Computed values

Within MGGAC, US2Cl2 (R-3m) is found to have a hole eff. mass (directional harmonic avg.) of 1.935 mₑ.

Within PBEsol, IrNi3Cu2 (P-3m1) is found to have a cell length a of 5.036 Å, a cell parameter along the c axis of 6.204 Å, a ρ_calc of 12.07 g/cm³, an average nearest-neighbor distance of 2.497 Å and an avg. distance from Ni to its 12 NNs of 2.520 Å.

a ZrCo2As2(100) slab (P4/nmm, No. 129) (5.9 Å thick) was studied in r²SCAN, where its magnetic moment equals 0.27 μB per atom.

Neutral tin on the gold site (next to 3 Bi, 2 Cu and 3 Sn) in Au2Cu2Sn3Bi (P3m1, No. 156) (32-atom simulation cell, with respect to the elemental phases) was studied in SevenNet-0 (machine-learned potential), where its ΔEf equals 0.53 eV.

Within r²SCAN, a SnCoGe(110) slab (F-43m, No. 216) (6.2 Å thick) (remark: doubtful: the k-mesh, or the interpolation on it, may be too coarse) is found to have a density of states within about 0.2 eV of the Fermi energy of 0.702 states/eV per atom.

Within r²SCAN, a TiWO3(100) slab (C2/m, No. 12) (10.4 Å thick) is found to have a surface energy γ of 1.35 J/m².

Within HISS, a LaRhNiP2(100) slab (P4/nmm, No. 129) (10.2 Å thick) is found to have a calculated electronic band gap of 0.00 eV.

Within PBEsol, nickel incorporated on the zinc sublattice (site 1 of 2) in ordered Mg0.5Zn0.5Se (Cm, No. 8) (+0.8% equibiaxial strain in (10-10) ∥ cubic {211}, replacing 1 in every 8) is found to have a cell length a of 6.979 Å, a lattice constant b of 4.112 Å, a cell parameter along the c axis of 13.75 Å, a mean dopant-site bond length (CN = 4) of 2.385 Å and a per-atom volume change ΔV/V0 of -0.501 %.

Within r2SCAN+SOC, an IrRhPd(0001) slab (P-3m1, No. 164) (13.3 Å thick) is found to have a work function Φ of 5.03 eV.

an InAl3As3Sb(11-20) slab (P3m1, No. 156) (4.2 Å thick) was studied in r2SCAN+rVV10+SOC (remark: doubtful: it includes the strain energy of another functional's geometry), where its surface energy γ equals 0.63 J/m².

a W2Co3Ni3(10-10) slab (R32, No. 155) (9.7 Å thick) was studied in PBEsol, where its calculated electronic band gap equals 0.00 eV.

Hf4Zr10Ta2ON15 (P1, No. 1) was studied in SCAN+rVV10, where its density of states within about 0.4 eV of the Fermi energy equals 0.273 states/eV per atom.

Neutral magnesium on the nickel site in Mg2Ni3Si (R-3m, No. 166) (24-atom simulation cell, with respect to the elemental phases) was studied in PBEsol, where its ΔEf equals 1.72 eV.

a MoPd2Si3(010) slab (Pmc21, No. 26) (18.3 Å thick) was studied in r²SCAN, where its surface energy γ equals 2.60 J/m².

an YCoSi(100) slab (P4/nmm, No. 129) (5.9 Å thick) was studied in HSE06 (remark: doubtful: it includes the strain energy of another functional's geometry), where its surface energy γ equals 1.85 J/m².

a CaMgIn(10-10) slab (P-62m, No. 189) (13.8 Å thick) was studied in SG4, where its work function Φ equals 3.05 eV.